Computed values

monoclinic hafnium oxide, Pd(Hf), q = 0 / r²SCAN (remark: such values missed their lab check) / initial-state O 1s binding-energy shift from the perfect crystal (one atom 2.8 Å from the defect's centre) -0.72 eV / initial-state O 1s binding-energy shift from the perfect crystal (one atom 3.4 Å from the defect's centre) 0.02 eV / initial-state O 1s binding-energy shift from the perfect crystal (one atom 3.6 Å from the defect's centre) 0.03 eV
low quartz (silica), nearest-neighbor Vac(O)–S(O) pair, q = 0 / r²SCAN (remark: such values missed their lab check) / initial-state O 1s binding-energy shift from the perfect crystal (one atom 3.3 Å from the defect's centre) 0.03 eV / initial-state O 1s binding-energy shift from the perfect crystal (one atom 3.8 Å from the defect's centre) -0.04 eV / initial-state O 1s binding-energy shift from the perfect crystal (one atom 3.9 Å from the defect's centre, the lower in value of 2 sorts there) -0.10 eV / initial-state O 1s binding-energy shift from the perfect crystal (one atom 3.9 Å from the defect's centre, the higher in value of 2 sorts there) 0.18 eV / initial-state O 1s binding-energy shift from the perfect crystal (mean over 2 atoms 4.0 Å from the defect's centre) 0.01 eV / initial-state O 1s binding-energy shift from the perfect crystal (one atom 4.1 Å from the defect's centre) 0.09 eV
monoclinic IGZO [P2/m], nearest-neighbor O(i)–Mg(Zn) pair, net charge -2, row-wise ordering of Ga and Zn atoms / r²SCAN (remark: such values missed their lab check) / initial-state O 1s binding-energy shift from the perfect crystal (one atom 1.1 Å from the defect's centre) -2.25 eV / initial-state O 1s binding-energy shift from the perfect crystal (one atom 2.0 Å from the defect's centre, the lower in value of 2 sorts there) -1.69 eV / initial-state O 1s binding-energy shift from the perfect crystal (one atom 2.0 Å from the defect's centre, the higher in value of 2 sorts there) -1.27 eV / initial-state O 1s binding-energy shift from the perfect crystal (one atom 2.1 Å from the defect's centre) -1.16 eV / initial-state O 1s binding-energy shift from the perfect crystal (one atom 2.9 Å from the defect's centre) -1.09 eV / initial-state O 1s binding-energy shift from the perfect crystal (one atom 3.0 Å from the defect's centre) -1.11 eV
HfZrO4 [Pc], Ga on Hf's site next to Si on Hf's site, polar orthorhombic phase, Hf and Zr in alternate (001) planes, charge -1 / r²SCAN (remark: such values missed their lab check) / initial-state O 1s binding-energy shift from the perfect crystal (one atom 2.8 Å from the defect's centre, the lower in value of 2 sorts there) -0.18 eV / initial-state O 1s binding-energy shift from the perfect crystal (one atom 2.8 Å from the defect's centre, the higher in value of 2 sorts there) 0.16 eV / initial-state O 1s binding-energy shift from the perfect crystal (one atom 3.3 Å from the defect's centre) -0.22 eV / initial-state O 1s binding-energy shift from the perfect crystal (one atom 3.5 Å from the defect's centre) -0.54 eV / initial-state O 1s binding-energy shift from the perfect crystal (one atom 3.6 Å from the defect's centre) -0.13 eV / initial-state O 1s binding-energy shift from the perfect crystal (one atom 4.3 Å from the defect's centre) -0.73 eV
sapphire (alumina), Na(Al), q = -2 / r²SCAN (remark: such values missed their lab check) / initial-state O 1s binding-energy shift from the perfect crystal (mean over 3 atoms 2.0 Å from the defect's centre) -1.97 eV / initial-state O 1s binding-energy shift from the perfect crystal (mean over 3 atoms 2.2 Å from the defect's centre) -1.70 eV / initial-state O 1s binding-energy shift from the perfect crystal (mean over 2 atoms 3.2 Å from the defect's centre) -0.75 eV / initial-state O 1s binding-energy shift from the perfect crystal (one atom 4.2 Å from the defect's centre) -0.99 eV
rutile GeO2 [P42/mnm], As on Ge's site next to a vacancy of Ge, charge -3 / r²SCAN (remark: such values missed their lab check) / initial-state O 1s binding-energy shift from the perfect crystal (mean over 2 atoms 1.3 Å from the defect's centre) -1.92 eV / initial-state O 1s binding-energy shift from the perfect crystal (mean over 2 atoms 2.4 Å from the defect's centre, the lower in value of 2 sorts there) -2.40 eV / initial-state O 1s binding-energy shift from the perfect crystal (mean over 2 atoms 2.4 Å from the defect's centre, the higher in value of 2 sorts there) -0.55 eV / initial-state Ge 2p binding-energy shift from the perfect crystal (mean over 2 atoms 3.1 Å from the defect's centre) -0.90 eV / initial-state O 1s binding-energy shift from the perfect crystal (mean over 2 atoms 3.1 Å from the defect's centre, the lower in value of 2 sorts there) -2.84 eV / initial-state O 1s binding-energy shift from the perfect crystal (mean over 2 atoms 3.1 Å from the defect's centre, the higher in value of 2 sorts there) -0.50 eV
monoclinic zirconia, nearest-neighbor O(i)–O(i) pair, q = -2 / r²SCAN (remark: such values missed their lab check) / initial-state O 1s binding-energy shift from the perfect crystal (one atom 3.0 Å from the defect's centre, the lower in value of 2 sorts there) -0.57 eV / initial-state O 1s binding-energy shift from the perfect crystal (one atom 3.0 Å from the defect's centre, the higher in value of 2 sorts there) -0.49 eV / initial-state O 1s binding-energy shift from the perfect crystal (one atom 3.1 Å from the defect's centre) -0.20 eV / initial-state O 1s binding-energy shift from the perfect crystal (one atom 3.4 Å from the defect's centre) -0.26 eV / initial-state O 1s binding-energy shift from the perfect crystal (one atom 3.5 Å from the defect's centre) -0.31 eV
beta-gallium oxide, nearest-neighbor S(O)–F(O) pair, q = +1, 3-fold coordinated O site, host O–Ga bond lengths 1.84–1.94 Å / r²SCAN (remark: such values missed their lab check) / initial-state O 1s binding-energy shift from the perfect crystal (one atom 2.7 Å from the defect's centre, the 3rd highest in value of 3 sorts there) 0.27 eV / initial-state O 1s binding-energy shift from the perfect crystal (one atom 2.7 Å from the defect's centre, the 2nd highest in value of 3 sorts there) 0.35 eV / initial-state O 1s binding-energy shift from the perfect crystal (one atom 2.7 Å from the defect's centre, the highest in value of 3 sorts there) 0.50 eV / initial-state O 1s binding-energy shift from the perfect crystal (one atom 2.9 Å from the defect's centre) 0.48 eV / initial-state O 1s binding-energy shift from the perfect crystal (one atom 3.3 Å from the defect's centre) 0.38 eV / initial-state O 1s binding-energy shift from the perfect crystal (one atom 3.5 Å from the defect's centre, the lower in value of 2 sorts there) 0.14 eV
bixbyite indium oxide [Ia-3], Ag(In), q = 0, 6-fold coordinated In site, host In–O bond lengths 2.13–2.23 Å / r²SCAN (remark: such values missed their lab check) / initial-state O 1s binding-energy shift from the perfect crystal (mean over 2 atoms 2.0 Å from the defect's centre) 0.76 eV / initial-state O 1s binding-energy shift from the perfect crystal (mean over 2 atoms 2.1 Å from the defect's centre) 0.57 eV / initial-state O 1s binding-energy shift from the perfect crystal (mean over 2 atoms 2.5 Å from the defect's centre) -0.68 eV
hexagonal lanthanum oxide [P-3m1], Vac(O), q = 0, O site (6 × La, 2.73 Å) / r²SCAN (remark: such values missed their lab check) / initial-state O 1s binding-energy shift from the perfect crystal (mean over 6 atoms 3.1 Å from the defect's centre) 0.02 eV / initial-state O 1s binding-energy shift from the perfect crystal (one atom 3.9 Å from the defect's centre) 0.00 eV / initial-state O 1s binding-energy shift from the perfect crystal (mean over 3 atoms 4.0 Å from the defect's centre) 0.00 eV / initial-state O 1s binding-energy shift from the perfect crystal (mean over 2 atoms 5.1 Å from the defect's centre) 0.06 eV